Computed values

As measured, Fe3O4 (Fd-3m) has a saturation magnetisation of 0.603 T (bulk value).
Q: What does r2SCAN+U give for orthorhombic ferrosoferric oxide (Fe3O4) (Imma)?
A: The saturation magnetization is 0.62 T.